Within rev-vdW-DF2, HfZrN2 in P4/mmm, no. 123 is found to have a formation energy of -2.07 eV atom⁻¹.